Simulation summary

formula  symmetry  case  theory  remark  result
magnesium nickel arsenide (Mg2Ni3As)  R-3m, #166  Ni-site Cu, 1/12 substitution  r2SCAN  -  cell length a 4.999 Å; unit-cell edge length c 11.26 Å; doped-site bond distance d_avg, averaged over the 12 nearest neighbours 2.659 Å; relative change in volume per atom 0.776 %
MnCu2Al Heusler alloy  Fm-3m, #225  (110)-oriented surface, slab thickness = 6.2 Å  LDA  doubtful: it includes the strain energy of another functional's geometry  surface energy σ 1.9 J/m^2
tetragonal MoGe2  -  Mo-site Pb, 1/9 substitution  SevenNet-0 (machine-learned potential)  -  substitution energy E_sub 2.9 eV
Ti2Mo3  C2/m  (100) surface, 6.3 Å film  r2SCAN+rVV10  doubtful: it includes the strain energy of another functional's geometry  surface energy σ 2.8 J/m^2